First-principles data

formula  symmetry  theory  formation energy from the elements [eV per atom]
RbK2P  Fm-3m  DFT-HSE06  -0.2